We ran PBE on ordered MgZr<sub>0.5</sub>Ti<sub>0.5</sub>S<sub>3</sub> (space group R3) (-1% axial strain in the [11-20] direction) and found that its average strain perpendicular to the loading direction is 0.316 %.